With r2SCAN on HSE06 geometries, we obtain for a missing O atom (v_O) in theta-alumina (charge +1, spin 1/2, on the O site with 3 Al at a mean 1.83 Å, about Cs symmetry, nucleus: Al with 5 O at 1.84 to 1.97 Å, 3.43 Å from the atom with the most spin, mean of 2 alike) (remark: this charge is never the stable one; the isotropic part lacks core polarization) an a_iso(²⁷Al) of 45.4 MHz and a ²⁷Al anisotropic hyperfine constant b (A∥ = a + 2b) of 5.79 MHz.
With r2SCAN on HSE06 geometries, we obtain for a C interstitial defect (Cᵢ) in w-aluminum nitride (charge +1, spin 1/2, about Cs symmetry, nucleus: Al with 4 N at 1.85 to 1.91 Å, 1.91 Å from the atom with the most spin) (remark: the isotropic part lacks core polarization) an a_iso(²⁷Al) of -6.24 MHz and a ²⁷Al anisotropic hyperfine constant b (A∥ = a + 2b) of -0.70 MHz.